Calculated properties

HISS run on O vacancy with added N near the interface of orthorhombic Hf0.5Zr0.5O2(100) on amorphous SiO2, 0.7 Å beyond interface 1, inside orthorhombic Hf₀.₅Zr₀.₅O₂ (remark: one site in one model; includes a wider rearrangement of the stack; the same calculation in HSE06 missed its lab check) finished: trap energy above the o-Hf₀.₅Zr₀.₅O₂ valence band maximum, +3/+1 transition = 3.00 eV, trap energy above the o-Hf₀.₅Zr₀.₅O₂ valence band maximum, +1/-1 transition = 3.54 eV